tetragonal FeRuSc2 (P4/mmm, tetragonal) / LDA / net moment: 0.2 μB per atom
monoclinic Br2FeH4O2 (C2/m, monoclinic) / HLE16 / net moment: 0.4 μB per atom
rhombohedral Mo2O6TiV (R3, rhombohedral), +3.6% biaxial strain in the (0001) plane, other dimensions held / vdW-DF-C09 (remark: doubtful) / net moment: 0.1 μB per atom
MnO (Cmc21) / r2SCANh (remark: doubtful: it relaxed to a cell whose proportions differ from the given one's by over 8%) / net moment: 0.0 μB per atom
tetragonal Lu3Ni2O6 (I4/mmm, tetragonal), on the lattice of La3Ni2O6 / r²SCAN (remark: doubtful) / net moment: 0.1 μB per atom
Mn2P (P4/nmm), on the lattice of Mn2As / LAK / net moment: 2.6 μB per atom
monoclinic MoS4Te (P2/m, monoclinic) / r²SCAN / net moment: 0.3 μB per atom
cubic Co2InMn (Fm-3m, cubic) / PBEsol+SOC / net moment: 1.1 μB per atom
CuAu-I-type MnPt / LDA (VWN) / net moment: 0.0 μB per atom
tetragonal FeLaMnSn2 (I-4m2, tetragonal) / r²SCAN (remark: not the ground state) / net moment: 1.3 μB per atom
monoclinic Au2C2Fe3Mn (Pm, monoclinic) / GGA-PBEsol / net moment: 0.9 μB per atom
cubic CeHg (Pm-3m, cubic) / GGA-PBEsol / net moment: 0.7 μB per atom
trigonal F6MoSr (P312, trigonal), +0.8% biaxial strain in the (11-20) plane / GGA-PBEsol / net moment: 0.2 μB per atom
MgCdVO4 (Cm) / revPBE0 / net moment: 0.1 μB per atom
CrC4 (P4/mnc) / SCAN+rVV10 / net moment: 0.5 μB per atom
orthorhombic AlF5Mn (Immm, orthorhombic), +2.4% biaxial strain in the (100) plane, other dimensions held / r2SCAN+rVV10 / net moment: 0.7 μB per atom